Simulation summary

C14H12O4 [P-1]; r2SCAN+rVV10; energy separation between the two highest valence bands 0.00 eV
HfAgGa₂ [P4/mmm]; r²SCAN; spectral reflectance R(λ) at 450 nm 55 %; spectral reflectance R(λ) at 550 nm 56 %; spectral reflectance R(λ) at 633 nm 55 %; spectral reflectance R(λ) at 650 nm 55 %